Task: estimate the RPBE ΔSCF on r2SCAN+rVV10 geometries result for a Cl atom (bonded to 3 Ru of the surface; one of 4 alike) of reacted SnCl4 (split into Sn (on Ru) and 4 × Cl (on Ru)) on bare Ru(0001) surface (coverage 0.99 per nm²) (remark: its lab check passed, but had no case like this; other products may be lower).
Answer: E_B(Cl 2p3/2) (E_F = 0, calibrated to one experimental line) 198.87 eV